Measurements on ZnRh2O4 (Fd-3m) find a = 8.52 Å (spinel). With PBEsol, we obtain for ZnRh2O4 (space group Fd-3m) a lattice constant a of 8.496 Å, a density ρ of 7.260 g cm⁻³, an average distance from each atom to its closest neighbor of 2.008 Å and an average distance d_avg from Zn to the 4 nearest atoms of 1.997 Å.